When a Zr dopant on a Si site neighboring a vacancy on the O sublattice in alpha-quartz SiO$_{2}$ (charge -1, spin 1/2, about C1 symmetry, nucleus: Zr with 3 O at 1.98 to 2.01 Å, part of the defect and with the most spin) is calculated with r2SCAN on HSE06 geometries (remark: hardly checked against measurements for such a metal; the orbital term is left out, and may be large; the isotropic part lacks core polarization; in a test radical the isotropic part was over 25% off the all-electron value), the axial hyperfine parameter b of ⁹¹Zr (defined by A∥ = a + 2b) is 19.7 MHz.
We ran LAK on r2SCAN geometries on an O atom (bonded to 1 In and 2 Ga; to 1 In, 2 Ga and 1 Zn without the defect; 3.42 Å from the defect) at an O vacancy holding one H (charge +1; as H on metal; the missing O was bonded to 1 In, 1 Ga and 2 Zn; nearest metals Ga at 1.9 Å, In at 2.2 Å, Zn at 2.3 Å, Zn at 2.5 Å and Zn at 3.6 Å) in non-crystalline InGaZnO$_{4}$ formed by cooling at 270 kelvin per picosecond (remark: such values missed their lab check; a learned potential made the glass; includes a lasting rearrangement of the glass) and found that its ¹⁷O quadrupole coupling constant (C_Q) is 4.54 MHz.
We ran PBEsol on HSE06 geometries on an Y dopant on a Hf site in monoclinic HfO$_{2}$ in P2$_{1}$/c, monoclinic (charge 0, spin 1/2, about C1 symmetry, nucleus: O with 2 Hf at 2.14 to 2.16 Å and 1 Y at 2.37 Å, with the most spin) (remark: a lower, rearranged state exists) and found that its a$_{iso}$(¹⁷O) is -16.9 MHz, its ¹⁷O anisotropic HFCC A$_{aniso}$ (A∥ = A$_{iso}$ + 2A_aniso) is -67.4 MHz, its oxygen-17 quadrupole coupling constant (QCC) is -7.53 MHz and its integrated spin magnetization in the atom's Voronoi volume is 0.462 electrons.
We ran harmonic transition-state theory on RPBE//rev-vdW-DF2 on bond scission in cyclo[C(C(C)(CH$_{3}$))CCC(CH)CHCH]* that forms cyclo[C(C(C)(CH$_{3}$))CCC(C)CHCH]* and an adatom of H on Ru(0001) and found that its log10(k$_{1}$/s⁻¹), forward step, T = 200 °C is 8.7, its log10(k$_{1}$/s⁻¹), forward step, T = 300 °C is 9.6, its log10(k$_{1}$/s⁻¹), forward step, T = 400 °C is 10.2 and its 300 °C reverse rate constant per site at unit coverages, log10(k/s⁻¹) is 8.1.